Simulation summary

wurtzite-type Zn0.67Mg0.33O(0001) capacitor with Ta-terminated TaC(111) electrodes at zero bias, 8 cation planes thick, ordered alloy with zigzag chains of the rarer cation, rock-salt TaC strained to fit the film, single domain
functional: r2SCAN+rVV10
remark: not checked against measurements; an interface reacted
εzz at the film center (relative to bulk at the same in-plane lattice): 0.0 %

NiAl(001)/PbZr0.5Ti0.5O3(001)/NiAl(001) capacitor (P4mm film, Ni-terminated electrodes) under short-circuit boundary conditions, 17 cation planes thick, ending in (Zr,Ti)O2, ordered alloy, CsCl-type NiAl strained to fit the film, abrupt single-domain model
functional: r2SCAN+rVV10
remark: not checked against measurements
εzz at the film center (relative to bulk at the same in-plane lattice): -1.1 %
average out-of-plane polar displacement of cations relative to anions in the bulk: 0.42 angstrom